Simulation summary

NaBaCdBi [F-43m, #216] by HSE -> calculated band gap 0.65 eV
MnCrF5 [C2/c] by HSEsol -> calculated band gap 3.61 eV
Rn [Im-3m, #229], at a pressure of 6 GPa by B1WC -> calculated band gap 5.53 eV
AlSc2CSn [P4/mmm, #123] by HSE -> calculated band gap 0.00 eV
C13H10N4Te5 [C2, #5] by HSE06+D3(BJ) -> calculated band gap 1.88 eV
hexagonal strontium nickelate [P63/mmc, #194], uniaxially strained by +3% along [1-100] by LDA -> calculated band gap 1.05 eV
InGaAl3Sb5 [Cm], +1.6% biaxial strain in the (001) plane, other dimensions held by GAM (remark: doubtful: the gap is so narrow that the bands may be crossed or inverted) -> calculated band gap 0.07 eV
rubidium tetrathioarsenate [I-43m, #217] by r2SCAN+D3(BJ)-ATM -> calculated band gap 2.55 eV
L10 NiPt [P4/mmm], +1.2% biaxial strain in the (100) plane by LDA -> calculated band gap 0.00 eV; vs experiment: unstrained Pt0.5Ni0.5 (alloy, disordered fcc, Fm-3m): band gap = 0 eV (a metal, no gap)
Ti2VNi3 [R-3m, #166], uniaxially strained by -1% along [1-100] by GGA-PBEsol -> calculated band gap 0.00 eV
CClN [I4mm] by HSE06+D3 -> calculated band gap 7.11 eV
YIrFeB2 [I-4m2, #119] by HSE -> calculated band gap 0.00 eV